First-principles data

crystal & symmetry & case & theory & remark & formation energy [eV per atom] \\
\hline
Sn$_3$In$_2$Ag$_3$ & No. 166 & - & MACE-MPA-0 (machine-learned potential) & - & 0.06 \\
Nb$_2$NiSe$_6$ & No. 12 & - & r²SCAN+rVV10 & - & -0.79 \\
WV3S4Se2Te2 & P3m1 & - & r²SCAN+D3(BJ) & - & -0.78 \\
AlZnAgSe$_3$ & No. 8 & Cm-ordered, unlike-pair fraction 57% & HSE & - & -0.77 \\
Zn$_2$Be$_2$NaP$_3$ & No. 166 & R$\bar{3}$m-ordered, unlike-pair fraction 100% & GGA-PBEsol & - & -0.25 \\
Ca2CoAu3 & C2/m & - & HSE & - & -0.51 \\
ordered GeSe$_{0.5}$Te$_{0.5}$ & No. 31 & - & DFT-LDA & - & -0.12 \\
Sn$_4$CuCoNi$_2$ & No. 164 & - & r²SCAN & - & -0.06 \\
CeV2 & P6/mmm & - & r²SCAN & - & 0.60 \\
Ni$_2$CrMn$_5$Mo$_4$ & No. 12 & - & SOGGA & - & -0.09 \\
Sn$_2$CoRhBa & No. 129 & - & DFT-LDA & doubtful: it includes the strain energy of another functional's geometry & -0.37 \\
ordered In$_{0.75}$Al$_{0.25}$P$_{0.5}$Sb$_{0.5}$ & No. 115 & - & GGA-PBEsol & - & -0.16 \\
ordered Ba$_{0.5}$Sr$_{0.5}$In$_2$O$_4$ & No. 1 & - & DFT-LDA & doubtful: it includes the strain energy of another functional's geometry & -2.17 \\
Y2ScInN4 & Fmmm & - & HSE & - & -1.39 \\
CuTa2O6 & P-421m & - & HSE & doubtful: it includes the strain energy of another functional's geometry & -2.44 \\
Cu$_2$ZnBaP$_2$ & No. 164 & - & HSE & doubtful: it includes the strain energy of another functional's geometry & -0.50 \\
Ti$_5$Al$_{15}$La$_3$O$_{37}$ & No. 9 & - & MACE-MPA-0 (machine-learned potential) & - & -3.15 \\
In$_{11}$Ti$_5$ & No. 99 & - & GGA-PBEsol & - & -0.15 \\
ordered Sn$_{0.5}$Ge$_{1.5}$Pb$_5$ & No. 160 & - & BLYP & doubtful: it includes the strain energy of another functional's geometry & 0.18 \\
BiPd$_6$Ta & No. 123 & - & HSE & - & -0.50 \\
NiCr$_3$Si$_4$ & No. 146 & - & SevenNet-0 (machine-learned potential) & - & -0.41 \\
CoGe$_4$ & No. 152 & - & HSE & - & 0.11 \\
Ag2InGaS4 & I-42m & - & MACE-MPA-0 (machine-learned potential) & - & -0.47 \\
Pb$_4$CdTe$_2$Se$_3$ & No. 8 & - & PET-OMat-S (machine-learned potential) & - & -0.47 \\